Q: What does optB88-vdW//rev-vdW-DF2 give for CHNH2* on Al/Rh-terminated RhAl(110) (remark: the same calculation in rev-vdW-DF2 missed its lab check)?
A: The formation energy w.r.t. CH4(g) + NH3(g) + H2(g) is 1.19 eV.

Task: estimate the r²SCAN+rVV10//rev-vdW-DF2 result for Mo((CH3)3CN) adsorbate on Mo5Si3(110) with Si termination (remark: the same calculation in rev-vdW-DF2 missed its lab check).
Answer: formation energy (reference phases: Mo(s), CH4(g), NH3(g), H2(g)) 2.97 eV

Q: What does RPBE//rev-vdW-DF2 give for WI on the (110) surface of tungsten (remark: the same calculation in rev-vdW-DF2 missed its lab check; a pose with a barely broken bond is lower; some starts fell apart, so it may be short-lived)?
A: The reaction energy of formation from solid tungsten, gaseous HI and gaseous H2 is -0.60 eV.

Q: What does rev-vdW-DF2 give for cyclo[C(CH2CH3)(O)CHCHCHCH]* on Ni(111) (remark: this method missed its lab check)?
A: The formation energy w.r.t. CH4(g) + H2O(g) + H2(g) is 6.16 eV.

Q: What does r2SCAN meta-GGA give for interstitial H near the interface of amorphous SiO2 on amorphous InGaZnO4 (model 2) (5.1 Å into the amorphous InGaZnO4 from interface 2, bonded to 1 O at charge +1, bonded to 1 Ga at charge -1, Fermi level at the VBM of amorphous InGaZnO4, against H2 molecules) (remark: one site in one model; not checked against measurements)?
A: The formation energy (q = +1) is -2.60 eV and the formation energy (q = -1) is 3.15 eV.

Task: estimate the rev-vdW-DF2 result for MoHCp2 adsorbed on Si-terminated Mo3Si(110) (remark: this method missed its lab check).
Answer: reaction energy of formation from solid molybdenum, gaseous CH4 and gaseous H2 10.34 eV

Q: What does optB88-vdW//rev-vdW-DF2 give for CH3CHCHC on the (0001) surface of ruthenium (remark: the same calculation in rev-vdW-DF2 missed its lab check)?
A: The ΔEf [CH4(g)/H2(g) reference] is 2.77 eV.

Q: What does r²SCAN+rVV10//rev-vdW-DF2 give for CH2C(O)CHNCHO on the (111) surface of copper (remark: the same calculation in rev-vdW-DF2 missed its lab check)?
A: The energy of formation from CH4(g), H2O(g), NH3(g) and H2(g) is 6.36 eV.

Task: estimate the DD-PBE0 result for N on O's site in amorphous InGaZnO4 of low density (5.53 g/cm³) (at an O site originally bonded to Zn at 1.82 Å, Ga at 1.90 Å, In at 2.21 Å, In at 2.49 Å, Fermi level at the conduction band minimum, against ½N2 and ½O2) (remark: a learned potential made the glass; not checked against measurements, and a related check on crystals missed; a single hole may be bound too weakly; one site in one model).
Answer: defect formation energy, q = 0 4.71 eV

Q: What does HISS give for interstitial H near Si3N4 on polar GaN faces (2.5 Å into the amorphous Si3N4 from interface 2, the N face, (000-1), of GaN against Si3N4, bonded to 1 N at charge +1, bonded to 1 Si at charge -1, Fermi level at the VBM of GaN, against H2 molecules) (remark: one site in one model; its depth differs with its charge; not checked against measurements)?
A: The formation energy (q = -1) is 3.25 eV.

Q: What does HISS give for interstitial C near the interface of SiO2 on the polar faces of 4H-SiC (0.7 Å into the 4H-SiC from interface 2, the C face, (000-1), of 4H-SiC against SiO2, bonded to 1 C + 3 Si at charge +2, bonded to 1 C + 1 H + 2 Si at charge -2, Fermi level at the VBM of 4H-SiC, against graphite) (remark: one site in one model; the defect moves or rebonds away from this site; its depth differs with its charge; not checked against measurements)?
A: The formation energy (q = -1) is 7.04 eV and the formation energy (q = -2) is 11.26 eV.

Task: estimate the rev-vdW-DF2 result for Mo(CH2CHCH2)Cp adsorbed on Mo(321) (remark: this method missed its lab check).
Answer: reaction energy of formation from solid molybdenum, gaseous CH4 and gaseous H2 4.90 eV

Task: estimate the rev-vdW-DF2 result for atomic H adsorbate on the CoSi2(111) surface with Si termination (remark: this method missed its lab check).
Answer: E_f [reference species: H2(g)] -0.35 eV

Task: estimate the optB88-vdW//rev-vdW-DF2 result for Ta(CH3CH(CH2)CH3)Cl4 on Al-terminated Al3Ta(110) (remark: the same calculation in rev-vdW-DF2 missed its lab check).
Answer: formation energy (reference phases: Ta(s), CH4(g), HCl(g), H2(g)) -2.90 eV

Q: What does r2SCAN meta-GGA give for a peroxide defect formed by hole self-trapping (charge state +2) in a-Ga2O3 (localized within a few Å of a VBM O site, initial d(O–Ga) = 1.78, 1.92, 1.94 Å, EF = E_CBM, vs. the pristine film) (remark: a learned potential made the glass; not checked against measurements, and a related check on crystals missed; one site in one model)?
A: The defect formation energy, q = +2 is 3.99 eV.

Q: What does RPBE//rev-vdW-DF2 give for Al(C2H5)(MeCp) adsorbed on Al/Sc-terminated Al3Sc(111) (remark: the same calculation in rev-vdW-DF2 missed its lab check)?
A: The reaction energy of formation from solid aluminum, gaseous CH4 and gaseous H2 is 8.78 eV.

Task: estimate the r²SCAN+rVV10//rev-vdW-DF2 result for atomic C adsorbed on N-terminated ε-TaN(10-11) (remark: the same calculation in rev-vdW-DF2 missed its lab check).
Answer: ΔEf [CH4(g)/H2(g) reference] 1.89 eV

Q: What does HSE06 hybrid DFT give for oxygen vacancy in amorphous In2O3 (mean over sites, EF = E_CBM, vs. ½O2) (remark: a learned potential made the glass; not checked against measurements)?
A: The defect formation energy, q = +2 is 1.88 eV.

Q: What does rev-vdW-DF2 give for Ni(PF3)2* on Al/Ni-terminated NiAl(110) (remark: this method missed its lab check)?
A: The formation energy (reference phases: Ni(s), HF(g), PH3(g), H2(g)) is -4.62 eV.

Q: What does r²SCAN+rVV10//rev-vdW-DF2 give for CH2CCHC* on Al/Ir-terminated IrAl(110) (remark: the same calculation in rev-vdW-DF2 missed its lab check)?
A: The ΔEf [CH4(g)/H2(g) reference] is 5.60 eV.

Task: estimate the r²SCAN+rVV10//rev-vdW-DF2 result for adsorbed CH2C(CH)CH2 on Al-terminated θ-CuAl2(001) (remark: the same calculation in rev-vdW-DF2 missed its lab check; the surface itself rearranges).
Answer: ΔEf [CH4(g)/H2(g) reference] 3.74 eV

Task: estimate the DD-PBE0 result for one N atom replacing one O atom in amorphous In-Ga-Zn oxide (In:Ga:Zn atomic ratio 1:1:2) (on O site, pre-defect bond distances 1.88 Å to Ga and 2.02/2.07/2.08 Å to Zn, EC − EF = 0, w.r.t. ½N2 and ½O2) (remark: a learned potential made the glass; not checked against measurements, and a related check on crystals missed; one site in one model; may include the glass's own relaxation).
Answer: defect formation energy, q = +1 6.70 eV

Q: What does HSE06 hybrid DFT give for an O vacancy near the interface of HfO2/SiO2 on the Si(001) substrate (1.6 Å into the amorphous SiO2 from interface 2, the first interface of SiO2 with HfO2, at a site bonded to 2 Si, Fermi level at the VBM of Si, against O2 molecules) (remark: one site in one model; not checked against measurements)?
A: The formation energy (q = 0) is 5.16 eV.

Q: What does RPBE//rev-vdW-DF2 give for Ni(CO)* on Ni/Si-terminated NiSi(111) (remark: the same calculation in rev-vdW-DF2 missed its lab check)?
A: The formation energy (reference phases: Ni(s), CH4(g), H2O(g), H2(g)) is 0.61 eV.